Q: What does RPBE//r²SCAN+rVV10 give for the reaction O-H* + Ta(NMe2)5 → O-Ta(NMe2)4* + HNMe2 (first ligand exchange) on hydroxylated m-ZrO$_{2}$(-111) (4.5 bridging OH nm⁻²) (lateral cell size 1.33 nm²) (remark: r2SCAN+rVV10 missed its lab check on barriers)?
A: The E(TS) − E(adsorbed reactants) is 0.56 eV, the ΔE‡ relative to separated reactants is 1.38 eV and the backward activation energy from the adsorbed product complex is 1.03 eV.

Q: What does transition-state theory with Eckart tunneling on PW6B95-D3(BJ)//ωB97X-D3(BJ) give for the gas-phase ligand exchange CpIr(COD) + CH$_{3}$OH → Ir(CH$_{3}$O)(COD) + CpH (cod: 1,5-cyclooctadiene) (remark: the same calculation in ωB97M-V missed its lab check on rates)?
A: The log₁₀[k$_{∞}$(100 °C)/(cm³ molec⁻¹ s⁻¹)] is -34.4, the log₁₀[k$_{∞}$(200 °C)/(cm³ molec⁻¹ s⁻¹)] is -28.9, the log₁₀[k$_{∞}$(300 °C)/(cm³ molec⁻¹ s⁻¹)] is -25.9 and the log₁₀[k$_{∞}$(400 °C)/(cm³ molec⁻¹ s⁻¹)] is -24.1.

Q: What does RPBE on r²SCAN geometries give for vacancy-assisted gold migration in RuSi (No. 221) (Si-site substitutional–vacancy pair, vacancy also on the Si site) (remark: the same calculation in r2SCAN missed its lab check; may not be converged with the cell's size)?
A: The diffusion activation energy at constant vacancy concentration is 2.00 eV.

Task: estimate the r²SCAN-D4//ωB97X-D3(BJ) result for an intermediate of the gas-phase addition Mo((CH3)3CN)2Cl2 + BH3 → MoH(BH2NC(CH3)3)((CH3)3CN)Cl2 (singlet, with both the reactant and the product bonds) (remark: not checked against measurements).
Answer: ΔH_298 with respect to the isolated reactants -134.2 kJ mol⁻¹

Q: What does PBEsol ΔSCF on r²SCAN+rVV10 geometries give for a Cl atom (bonded to Al; accepting an H bond from N) of intact adsorbed AlMe2Cl on a-Si$_{3}$N$_{4}$ whose surface holds 4.3 F and 4.3 NH per nm² (adsorbed at an areal density of 0.86/nm²) (remark: its lab check passed, but had no case like this; one small patch, and a learned potential made the glass; the surface is metastable, as it has a lower form)?
A: The Cl 2p3/2 BE (vs. E$_{vac}$ of the adsorbate-free surface, one-point calibration to experiment) is 203.30 eV.

Q: What does ωB97M-V/C-PCM//B3LYP-D4 with no outer waters give for the aqueous-phase conversion of [TiO(OH)$_{4}$]²⁻ to [TiO(C$_{3}$H$_{4}$O$_{3}$)(OH)$_{2}$]²⁻ with uptake of one C$_{3}$H$_{6}$O$_{3}$ and release of 2 H$_{2}$O (ligand, in any protonation state: L-lactate) (remark: not checked against measurements, and ωB97M-V/SMD's mean absolute error on binding constants is 9.3 log units)?
A: The log K at 25 °C is 17.5.

Task: estimate the rev-vdW-DF2 result for the CH2C(O)CCHCHC* + O* → CHC(O)CCHCHC* + OH* step on the (111) surface of Pt (remark: not checked against measurements).
Answer: Δ$_{r}$E for separately adsorbed species -0.03 eV

Q: What does ωB97M-V/C-PCM//B3LYP-D4 give for the aqueous cleavage of the Si-Si bond of Si(OH)F-Si on an edge of a ten-atom cage cut from silicon and capped with H, as on a (100) face (a cluster model of silicon) by acid hydrolysis with H3O⁺ (3 further explicit waters, etchant at 1 mol/L, a second alternative to the lowest path found, direct path with no adduct) (remark: this method missed its lab check; probably too high, as the hydronium must stay beside the bond)?
A: The Gibbs free energy barrier at 25 °C (largest rise from the reactants or any preceding minimum) is 153.3 kJ mol⁻¹.

Q: What does PBEsol ΔSCF on r²SCAN geometries give for the Mg$_{\mathrm{Ga}}$–Sn$_{\mathrm{Ga}}$ complex in beta-Ga$_{2}$O$_{3}$ (No. 12) (charge 0, on the Ga site with 6 O at 1.94 to 2.07 Å, atom: Sn with 6 O at 1.99 to 2.12 Å, part of the defect) (remark: such values missed their lab check, which had only other elements)?
A: The Sn 3d core-level binding energy shift relative to substitutional Sn on the Ga site in charge state +1 is -0.44 eV.

Task: estimate the r2SCAN meta-GGA result for Zn at the Σ9 (111)/(-1-15)[1-10] asymmetric tilt grain boundary in fcc Cu (substituting for Cu 1.2 Å from the boundary plane, one solute atom per 1.00 nm²) (remark: this method missed its lab check).
Answer: energy change on moving the solute from a substitutional site in bulk Cu to the segregation site -0.06 eV

Task: estimate the TASK on r²SCAN+rVV10 geometries result for 2H-WS2 (P63/mmc) with Tc on 4.17% of the W sites (7.7×10²⁰ cm⁻³) (bulk layered crystal, periodic array of neutral dopants, at the undoped r2SCAN+rVV10 lattice, site symmetry mm2, no spin-orbit coupling) (remark: not checked against measurements; another form is close in energy, and other methods may prefer it).
Answer: average position of the lowest majority-spin Tc d state in the conduction band above E$_{VBM}$ 1.42 eV, bottom edge of the lowest Tc d level (majority spin) in the CB relative to the VBM 1.19 eV, top of the lowest Tc d level in the majority-spin channel of the conduction band above the valence band maximum 1.52 eV, lowest majority-spin Tc d-level occupancy in the CB 0.0 % and Tc character of the lowest majority spin Tc d-derived conduction-band level 30 %

Q: What does r2SCAN meta-GGA give for an O atom (bonded to 2 In and 2 Zn at 1.99 to 2.23 Å) in In-Ga-Zn oxide (amorphous, 2:1:3 metal atomic ratio) (defect-free quenched configuration #5) (remark: such values missed their lab check; a learned potential made the glass)?
A: The ¹⁷O NMR quadrupolar coupling parameter C_Q is 2.51 MHz and the asymmetry parameter of the nuclear quadrupole interaction is 0.74.

Task: estimate the HSE06 hybrid DFT result for the S$_{\mathrm{O}}$–Sr$_{\mathrm{Hf}}$ complex in monoclinic HfO$_{2}$ (energetically preferred configuration in each charge state) (remark: its two charges lie on unlike sites or axes; not checked against measurements).
Answer: trap level E$_{t}$ − E$_{v}$ (0/2-) 2.63 eV, pressure coefficient of ε(0/-2) − E$_{V}$ 6 meV/GPa and pressure coefficient of E$_{C}$ − ε(0/-2) -6 meV/GPa

Q: What does LAK on r²SCAN geometries give for an O atom (bonded to 2 In and 2 Ga; 3.99 Å from the defect) at an O vacancy (charge +2; the missing O was bonded to 4 In; nearest metals In at 2.1 Å, In at 2.2 Å, In at 2.2 Å, In at 2.2 Å and Ga at 3.4 Å) in a-InGaO (In:Ga = 1:1) (remark: such values missed their lab check; a learned potential made the glass)?
A: The ¹⁷O NMR quadrupolar coupling parameter C_Q is -3.31 MHz.

Task: estimate the LDA + Kubo-Greenwood on PBEsol geometries result for chemical (antisite) disorder in FeSi$_{2}$ (No. 123) (S = 0.74 on a scale from 0 (random) to 1 (ordered), ferromagnetic start, no lattice vibrations, directional average) (remark: not checked against measurements; the true value may be far higher, owing to localization; the host has few or slow carriers, so it may be off severalfold; not fully relaxed).
Answer: residual resistivity ρ_↑ of the spin channel parallel to the initial magnetic moments 630 μΩ-cm and ρ$_{0}$↓ (↓ = spin antiparallel to the starting moments) 690 μΩ-cm

Task: estimate the ωB97M-V/C-PCM//B3LYP-D4 result for In-N bond breaking by H2O in the water-solvated In(OH)$_{2}$(H$_{2}$O)-NHIn(OH)$_{2}$(H$_{2}$O) cluster model of InN (3 extra explicit H2O, pure water, hydrolysis reaction) (remark: this method missed its lab check; includes the metal's uptake of water; the metal may hold too few waters; forms with a further bridge, which can be much lower, were left out).
Answer: ΔG(separated reactants → reactant complex) at 25 °C -53.7 kJ mol⁻¹, relative free energy of the transition state with respect to the separated reactants, In-N scission and H transfer at 25 °C 1.4 kJ mol⁻¹ and relative free energy of the product complex (PC) at 25 °C, with the sum of the isolated reactants set to zero -54.4 kJ mol⁻¹